| formula | system | method | remark | result |
|---|---|---|---|---|
| diamond cubic Si | Zn at a substitutional site, neutral, 2 unpaired electrons | PBEsol (partly with r2SCAN force constants) + T-matrix | not checked against measurements; leaves out scattering by the defect's spin or reorientation; rough, as its electronic state depends on the k-points | lowest resonant phonon-scattering frequency, sharp or broad, from the scattering phase shifts 2.6 THz |
| one Si atom on free-standing graphene with a divacancy rebuilt as three pentagons and three heptagons | - | transition-state theory on rev-vdW-DF2 on r2SCAN+rVV10 geometries | not checked against measurements; bonds of the sheet break open; rough, by a factor of ten or more; no tunnelling | log₁₀(k/s⁻¹) for through-sheet barrier crossing from the landing site at 25 °C -40.9; log₁₀(k/s⁻¹) for through-sheet barrier crossing from the landing site at 400 °C -11.2 |